Calculations on a surface Pt atom (bonded to 9 Pt, and to C and Co of the adsorbate; 0.3 Å above the adsorbate-free surface's top heavy atom) beside the adsorbed product of the step CoCp(CO)2 → Co(C5H5)(CO)* + CO* on adsorbate-free Pt (111) facet (surface concentration Γ = 0.94 nm⁻²) with PBEsol ΔSCF on r²SCAN+rVV10 geometries (remark: its lab check passed, but had no case like this; not fully relaxed in its magnetic state; the product may have lower forms) yield a binding energy of the Pt 4f7/2 photoemission line (zero at the Fermi level, calibrated using one measured line) of 71.52 eV and a Pt 4f7/2 relative binding energy (substrate line set to zero) of 0.45 eV.